Within r²SCAN+SOC, CuSeO₄ (C2/c, No. 15) is found to have an orbital magnetic moment of copper with spins along [2 0 1̄] of 0.028 μ_B and an orbital moment of Cu with magnetisation in the [0.55 0 1] direction of 0.042 μ_B.
Within r²SCAN, Fe2Co7Ni (C2/m) is found to have an intraband plasma frequency of 6.55 eV, an rms Fermi velocity ⟨v_F²⟩^(1/2) of 4.71 ×10⁵ m/s, a product of electrical resistivity ρ and carrier mean free path λ of 8.07 ×10⁻¹⁶ Ω m², a lowest plasma frequency ω_p of 6.14 eV, a largest principal value of ω_p of 7.12 eV and a resistivity scaling figure of merit ρλ for the best axis of 5.90 ×10⁻¹⁶ Ω m².